First-principles data

Q: What does transition-state theory on RPBE with r2SCAN+rVV10's prefactor give for a lone Ti adatom on stepped Ag(111) at the B step (triangular microfacet) (remark: the same calculation in r2SCAN+rVV10 missed its lab check on barriers; the adatom is metastable, as it's lower once it enters or rearranges the surface)?
A: The rate per path of hopping along the step's foot (25 °C) is 2.8e+08 s⁻¹, the rate per path of hopping along the step's foot (100 °C) is 1.7e+09 s⁻¹, the rate per path of hopping along the step's foot (250 °C) is 1.4e+10 s⁻¹ and the rate per path of hopping along the step's foot (400 °C) is 4.3e+10 s⁻¹.

Task: estimate the transition-state theory on r2SCAN+rVV10 with PBEsol's prefactor result for a lone Au adatom on stepped Ru(0001) at the B step (triangular microfacet) (remark: this method missed its lab check on barriers; the slab's magnetism may be an artefact).
Answer: rate per path of hopping along the step's foot (25 °C) 7200 s⁻¹, rate per path of hopping along the step's foot (100 °C) 330000 s⁻¹, rate per path of hopping along the step's foot (250 °C) 2.6e+07 s⁻¹ and rate per path of hopping along the step's foot (400 °C) 2.9e+08 s⁻¹

Q: What does transition-state theory on PBEsol with r2SCAN+rVV10's prefactor give for a single Pd adatom at a close-packed step of Al(100) (remark: the same calculation in r2SCAN+rVV10 missed its lab check on barriers)?
A: The rate per path of hopping along the step's foot (25 °C) is 130 s⁻¹, the rate per path of hopping along the step's foot (100 °C) is 17000 s⁻¹, the rate per path of hopping along the step's foot (250 °C) is 4e+06 s⁻¹ and the rate per path of hopping along the step's foot (400 °C) is 8.4e+07 s⁻¹.